TiMoRu (space group P4/nmm)
functional: SevenNet-l3i5 (machine-learned potential)
remark: without LO-TO splitting
ω_max(Γ): 287 1/cm

LuO2 (space group C2/m)
functional: hybrid DFT (HSE06)
calculated Eg (direct): 5.958 eV

In2Au3Sb5 (space group R3m), on the lattice of In2Ga3Sb5
functional: DFT (r2SCAN)
average distance from each atom to its closest neighbor: 2.705 Å
avg. NN distance at the Au site (4 neighbors): 2.683 Å

Ba₂IrZnN (space group P4/mmm), [110] axis strained uniaxially by -1%
functional: DFT (PBEsol)
density of states N(E) averaged over approximately EF ± 0.2 eV: 0.442 states/eV per atom
ΔE vs. the undeformed cell: 0.220 meV per atom
applied uniaxial stress (σ > 0 for tension): -0.279 GPa

KRhSe2 (space group R-3m)
functional: WC
calculated energy gap: 0.67 eV

HgSc₂Se₄ (space group P-42m)
functional: DFT (PBEsol)
elastic stiffness constant C13: 21.36 GPa
elastic stiffness constant C33: 32.57 GPa
elastic stiffness constant C44: 10.32 GPa
ν (Hill average): 0.355
isotropic aggregate VP: 2.685 km s⁻¹
S-wave velocity of the polycrystalline material: 1.272 km s⁻¹

MgC₂ (space group P4₂/mnm), under biaxial strain of -0.5% in the (001) plane
functional: DFT (LDA)
lowest q = 0 optical phonon frequency ν_opt (minus sign if imaginary): -114.0 1/cm
mean clamped-ion dielectric constant: 4.365
polarization-averaged long-wavelength refractive index: 2.089
double refraction (ne − no): -0.170

thortveitite-type In₂Si₂O₇, [010] axis strained uniaxially by -1.6%
functional: GW (G0W0 from r²SCAN)
calculated energy gap: 5.33 eV

In₄BAs₅ (space group I-4)
functional: MACE-MPA-0 (machine-learned potential)
heat of formation: -0.08 eV atom⁻¹

InCdVBr6 (space group P312), on the lattice of InMnVBr6
functional: SevenNet-l3i5 (machine-learned potential)
lowest q = 0 optical phonon frequency ν_opt (minus sign if imaginary): 29.20 1/cm

RuRh₄Ga₅ (space group P4/mmm)
functional: SevenNet-0 (machine-learned potential)
polycrystalline shear modulus in the Voigt-Reuss-Hill approximation: 38.16 GPa
modulus of elasticity (Hill average): 107.2 GPa
elastic stiffness constant C11: 226.3 GPa
elastic stiffness constant C12: 168.2 GPa
elastic stiffness constant C13: 167.6 GPa
elastic stiffness constant C33: 224.5 GPa

TiMo2Ru3 (space group P4/mmm)
functional: WC
density of states N(E) averaged over approximately EF ± 0.2 eV: 0.857 states/eV per atom

Mo₂Cr₃Fe (space group R-3m)
functional: PET-OMat-S (machine-learned potential)
lowest q = 0 optical phonon frequency ν_opt (minus sign if imaginary): 133.2 1/cm

MgMnNi₄Au₂N₂ (space group I4/mmm)
functional: HSE12s
remark: not the ground state
density of states N(E) averaged over approximately EF ± 0.4 eV: 0.195 states/eV per atom
spin polarisation near the Fermi level: -8.54 %
largest local spin magnetic moment μ_spin: 3.707 μB

Be₂ZnSe₂Te (space group I-4m2)
functional: DFT (PBEsol)
bulk modulus B0: 67 GPa

Cd2SnO4 (space group C2/m)
functional: DFT (LDA)
heat of formation: -1.41 eV atom⁻¹